First-principles data

clean Ru(0001), C atom (in C5O5W; bonded to O and W, and to Ru of the surface) of reacted W(CO)6 (split into C5O5W (on Ru) and CO (on Ru)), coverage 0.99 per nm² / RPBE ΔSCF on r²SCAN+rVV10 geometries (remark: its lab check passed, but had no case like this; other products may be lower) / carbon 1s electron binding energy below the Fermi level after calibration against a single experimental peak 285.18 eV